Calculated properties

Within HSE06, the (111) facet of cubic Ag2O (5.4 Å film) is found to have a calculated minimum direct energy gap of 1.595 eV. When bulk Ag2O (Pn-3m) is measured, the band gap is 1.2 eV (300 K). Within r2SCAN+D3(BJ), monoclinic La2Pt3AuSi4 in C2 is found to have a mean density of states in a window of roughly ±0.4 eV centred on EF of 0.371 states/eV per atom. The (110) surface of Cr in Im-3m (8.0 Å film) was studied in optB88-vdW (remark: doubtful: it includes the strain energy of another functional's geometry), where its surface energy γ equals 3.41 J/m2. Experimentally, Cr (bcc, Im-3m) has a mean surface energy of 2.32 J/m² (value for 0 K). orthorhombic TiNbO4 in Cmmm was studied in PBE (remark: doubtful), where its mean density of states in a window of roughly ±0.4 eV centred on EF equals 0.470 states/eV per atom.